a free-standing (010) film of 6 cation layers cut from polar orthorhombic (Pca21) ZrO2, polar axis c, with 2 HF taken up on each face per 27 Å² cell by HSE06 on r2SCAN+rVV10 geometries (remark: not checked against measurements) -> E_surf (mean of both faces, relative to the crystal and free HF at 0 K) -0.74 J/m^2, E_rel w.r.t. monoclinic P21/c bulk and HF(g) at 0 K -144.6 meV per cation, ΔE_bulk of the parent phase relative to the m-phase (P21/c) 62.7 meV per cation, integral adsorption energy per HF, starting from the uncovered film (negative for exothermic uptake) -2.082 eV
a free-standing (011) film of 8 cation layers cut from monoclinic (P21/c) HfO2, bare by LDA on r2SCAN+rVV10 geometries (remark: not checked against measurements) -> E_surf (mean of both faces) 1.83 J/m^2, total energy relative to the bulk m-phase (P21/c) 532.8 meV per cation, absolute difference in E_vac between the top and bottom surfaces 0.00 eV
freestanding (010)-oriented Hf0.5Zr0.5O2 thin film 6 cation layers thick, cut from the ferroelectric orthorhombic Pca2_1 phase, P ∥ c, alternating Hf/Zr planes, 2 H2O(ads)/27 Å² on each face by HSE06 on r2SCAN+rVV10 geometries (remark: the same calculation in r2SCAN+rVV10 missed its lab check) -> E_surf (mean of both faces, relative to the crystal and free H2O at 0 K) -0.03 J/m^2, integral adsorption energy per H2O, starting from the uncovered film (negative for exothermic uptake) -1.539 eV
VSi2(11-20) surface in #180, outer planes as cut: VSi2/V2Si2/Si2/VSi2 at depths of 0.0/1.1/1.2/2.3 Å by r2SCAN+rVV10//rev-vdW-DF2 (remark: not checked against measurements) -> E_surf 2.56 J/m^2